Computed values

When a Li dopant on a Zn site (LiZn) in SnZnMg (Cmc2_1) (1 in 8) is calculated with PET-MAD-S 1.6 (machine-learned potential), the substitution energy is -0.45 eV.

We ran r2SCAN on a Cu dopant on a Zn site (CuZn) (site 3 of 3) in Zn3Hg3S4Se2 (Pmm2) (1 in 6) and found that its substitution energy is 1.70 eV.

We ran PET-OMat-S (machine-learned potential) on Zr substituting for Ta (next to 12 Co and 4 Ta) in Ta3NbCo8 (P-4m2) (1 in 6) and found that its substitution energy is -0.18 eV.

We ran WC on an Al dopant on a Zn site (AlZn) in PtZnLa2O6 (C2/m) (1 in 4) (remark: doubtful: it includes the strain energy of another functional's geometry) and found that its substitution energy is -2.66 eV.

When Be substituting for Ag in chalcopyrite AgInSe2 (I-42d) (1 in 8) is calculated with vdW-DF2, the substitution energy is -0.15 eV.

When a B dopant on a C site (BC) in Hf4SiC2 (P2_1/m) (1 in 8) is calculated with PET-OMat-S (machine-learned potential), the substitution energy is 0.95 eV.

We ran PBEsol on a Na dopant on a Zr site (NaZr) in Zr2Be17 (R-3m) (1 in 4) and found that its substitution energy is 4.03 eV.

We ran LDA on a Cd dopant on a Mg site (CdMg) in spinel Mg2GeO4 (1 in 16) (remark: doubtful: it includes the strain energy of another functional's geometry) and found that its substitution energy is 4.50 eV.

We ran PBEsol on a Sn dopant on a Sb site (SnSb) in Au3Sb2 (Ibam) (1 in 12) and found that its substitution energy is -0.32 eV.

We ran r²SCAN+D3(BJ)-ATM on an As dopant on an O site (AsO) (site 4 of 4) in InLa3O6 (Cmc2_1) (1 in 24) (remark: doubtful: it includes the strain energy of another functional's geometry) and found that its substitution energy is 5.78 eV.

We ran SCAN+rVV10 on a Rb dopant on a Cs site (RbCs) in CsBF4 (Pnma) (1 in 4) (remark: doubtful: it includes the strain energy of another functional's geometry) and found that its substitution energy is 0.10 eV.

When a Li dopant on an Ag site (LiAg) (site 2 of 4) in Al7Ag4 (P1) (1 in 12) is calculated with r2SCAN, the substitution energy is -0.49 eV.

When C substituting for P (site 2 of 2) in GaAl6P4As3 (Imm2) (1 in 8) is calculated with HSE06 (remark: doubtful: it includes the strain energy of another functional's geometry), the substitution energy is 2.93 eV.

We ran PBEsol on a Nb dopant on a Si site (NbSi) in Cr3Si (Pm-3n) (1 in 8) and found that its substitution energy is 3.37 eV.

When Ta substituting for Sc in Sc2Pd4ZnIn (R-3m) (1 in 8) is calculated with r²SCAN-L (remark: doubtful: it includes the strain energy of another functional's geometry), the substitution energy is 1.91 eV.

When a N dopant on a C site (N_C) (next to 3 Ta and 3 V) in CrVTaC2 (R3m) (1 in 14) is calculated with HSE06, the substitution energy is -0.60 eV.